PdCrO₄ in Cmcm / r²SCAN / energy of formation -1.31 eV/atom
Sr₂Mn₃P₃F in P4/nmm, transition: Néel / r2SCAN+rVV10 fit to orders / mean-field Néel temperature by the fit to orders 1661 K / Curie-Weiss temperature by the fit to orders -2248 K / magnon bandwidth by the fit to orders 262 meV / magnon speed by the fit to orders 70.7 km/s